In4As3P [P-43m]
functional: PBE
mass per unit volume: 5.153 g/cm³
mean nearest-neighbour distance: 2.632 Å
a: 6.131 Å
avg. distance from As to its 4 NNs: 2.670 Å
avg. distance from P to its 4 NNs: 2.609 Å

Sn4S6TeSe [R3m]
functional: PBEsol
mass per unit volume: 4.888 g/cm³
mean nearest-neighbour distance: 2.617 Å
a: 7.593 Å
c: 17.84 Å
avg. distance from Se to its 3 NNs: 2.711 Å
avg. distance from Te to its 3 NNs: 2.883 Å

Cd2BrCl3 [Fmm2]
functional: PBE+D3(BJ)
mass per unit volume: 3.802 g/cm³
mean nearest-neighbour distance: 2.517 Å
a: 8.037 Å
unit-cell edge length b: 8.174 Å
c: 10.93 Å
avg. distance from Cl to its 2 NNs: 2.498 Å

Ga3AlO6 [R3]
functional: PBEsol
mass per unit volume: 5.861 g/cm³
mean nearest-neighbour distance: 1.907 Å
a: 4.944 Å
c: 13.34 Å
avg. distance from Ga to its 6 NNs: 2.003 Å

Lu2O3 [R-3c]
functional: PBEsol
mass per unit volume: 9.846 g/cm³
mean nearest-neighbour distance: 2.173 Å
a: 5.613 Å
c: 14.76 Å
avg. distance from Lu to its 6 NNs: 2.232 Å
measured: Lu2O3 (Ia-3): density 9.4 g/cm³ (powder)

In3Al4PAs6 [Cm]
functional: PBE
mass per unit volume: 4.339 g/cm³
mean nearest-neighbour distance: 2.494 Å
a: 13.79 Å
unit-cell edge length b: 4.163 Å
c: 12.51 Å
interaxial angle β in the conventional cell: 95.80 °

Cs2PbCdBr5Cl [P4/mmm]
functional: PBE
mass per unit volume: 4.408 g/cm³
mean nearest-neighbour distance: 3.063 Å
a: 8.149 Å
c: 5.789 Å
avg. distance from Cl to its 2 NNs: 2.894 Å
avg. distance from Br to its 2 NNs: 2.884 Å

Zr2GeSi3N8 [Pm]
functional: PBE
mass per unit volume: 4.131 g/cm³
mean nearest-neighbour distance: 1.810 Å
a: 7.987 Å
unit-cell edge length b: 3.110 Å
c: 8.071 Å
interaxial angle β in the conventional cell: 115.2 °